r²SCAN on r²SCAN+rVV10 geometries predicts that HfS₂ (P-3m1) with 1.04% of the S sites occupied by Br (3.1×10²⁰ cm⁻³) (layered bulk, ordered array of neutral dopants, undoped r2SCAN+rVV10 cell) (remark: not checked against measurements) has a spin-orbit-induced change in the band-filling energy EF − Ec of the undoped host at equivalent rigid-band electron doping of 0.000 eV.
r²SCAN on r²SCAN+rVV10 geometries predicts that hexagonal 2H-MoSe₂ (P63/mmc) with Se sites 1% occupied by Cl (3.2×10²⁰ dopants/cm³) (bulk layered, periodic doping with neutral dopants, undoped r2SCAN+rVV10 lattice constants kept, 3m site) (remark: not checked against measurements; another form is close in energy, and other methods may prefer it) has a spin-orbit-induced change in the band-filling energy EF − Ec of the undoped host at equivalent rigid-band electron doping of 0.000 eV.
r²SCAN gives GaAlAs2 (P-4m2) with Se on 6.25% of the As sites (1.4×10²¹ cm⁻³) (ordered alloy, periodic array of neutral dopants, at the undoped r2SCAN lattice) (remark: not checked against measurements) a spin-orbit-induced change in the band-filling energy EF − Ec of the undoped host at equivalent rigid-band electron doping of -0.001 eV.
r²SCAN on r²SCAN+rVV10 geometries gives Sb-doped 2H-MoSe₂ (P63/mmc, 6.25% of Se sites substituted, 2.0×10²¹ cm⁻³) (layered bulk, ordered array of neutral dopants, undoped r2SCAN+rVV10 cell) (remark: not checked against measurements) a spin-orbit correction to the Fermi level's depth below the valence band maximum of the undoped host with rigid bands at the same hole density of -0.015 eV.
r²SCAN predicts that heavily sulfur-doped 3C-SiC (F-43m, doping concentration 1.5×10²¹ cm⁻³, 3.12% C-site substitution) (regularly spaced neutral dopants, constrained to the pristine r2SCAN cell) (remark: not checked against measurements) has a spin-orbit-induced change in the band-filling energy EF − Ec of the undoped host at equivalent rigid-band electron doping of 0.000 eV.
r²SCAN predicts that cubic BN (F-43m) with O on 6.25% of the N sites (5.3×10²¹ cm⁻³) (periodic array of neutral dopants, at the undoped r2SCAN lattice) (remark: not checked against measurements) has a spin-orbit-induced change in the band-filling energy EF − Ec of the undoped host at equivalent rigid-band electron doping of 0.000 eV.
r²SCAN predicts that α-Ga₂O₃ (R-3c) containing 2.6×10²¹ cm⁻³ substitutional Ce on Ga sites (6.25% site fraction) (regularly spaced neutral dopants, constrained to the pristine r2SCAN cell) (remark: not checked against measurements; dopant states pin the Fermi level, so the carrier count is an estimate) has a spin-orbit-induced change in the band-filling energy EF − Ec of the undoped host at equivalent rigid-band electron doping of 0.000 eV.
r²SCAN predicts that SiGe (F-43m) with Be on 3.12% of the Ge sites (7.3×10²⁰ cm⁻³) (ordered alloy, periodic array of neutral dopants, at the undoped r2SCAN lattice) (remark: not checked against measurements) has a spin-orbit correction to the Fermi level's depth below the valence band maximum of the undoped host with rigid bands at the same hole density of 0.056 eV.
r²SCAN gives wurtzite CdSe, space group P6₃mc (No. 186), doped with Cl at 2.78% of the Se sites (4.9×10^20 cm^-3) (periodically repeated neutral impurities, r2SCAN+rVV10 lattice of the pure host) (remark: not checked against measurements) a spin-orbit-induced change in the band-filling energy EF − Ec of the undoped host at equivalent rigid-band electron doping of 0.002 eV.
r²SCAN gives wurtzite CdSe (P63mc) with I on 1.39% of the Se sites (2.4×10²⁰ cm⁻³) (periodic array of neutral dopants, at the undoped r2SCAN+rVV10 lattice) (remark: not checked against measurements) a spin-orbit-induced change in the band-filling energy EF − Ec of the undoped host at equivalent rigid-band electron doping of 0.003 eV.
r²SCAN predicts that heavily doped Ge (Fd-3m) with Be substituting for 1.56% of the host atoms (6.8×10²⁰ cm⁻³) (periodic array of neutral dopants, at the undoped r2SCAN lattice, conduction band edge taken at L) (remark: not checked against measurements) has a spin-orbit correction to the Fermi level's depth below the valence band maximum of the undoped host with rigid bands at the same hole density of 0.092 eV.
r²SCAN predicts that heavily selenium-doped GaP (F-43m, 1.5×10²¹ dopant atoms/cm³ on 6.25% of the phosphorus sites) (regularly spaced neutral dopants, constrained to the pristine r2SCAN cell) (remark: not checked against measurements) has a spin-orbit-induced change in the band-filling energy EF − Ec of the undoped host at equivalent rigid-band electron doping of 0.000 eV.